[SOGGA] Ba2CdSb2 (Ibam), Li substituting for Cd, 10% Li: calculated maximum gap around the Fermi energy = 0.292 eV, calculated HOMO-LUMO gap = 0.000 eV
[LC-ωPBE] AgInP2Se6 (P-31c), Au substituting for Ag, 1 in 4: calculated maximum gap around the Fermi energy = 5.686 eV, calculated HOMO-LUMO gap = 5.686 eV
[HSE06] GeSi2 (Amm2), bismuth-for-germanium substitution (next to 1 Ge and 3 Si), 1 of 12 replaced: calculated maximum gap around the Fermi energy = 0.757 eV, calculated HOMO-LUMO gap = 0.000 eV
[HSE06] double perovskite Ca2AlNbO6, neutral oxygen vacancy (site 1 of 3), periodic cell with 40 atoms: calculated maximum gap around the Fermi energy = 3.594 eV, calculated HOMO-LUMO gap = 1.335 eV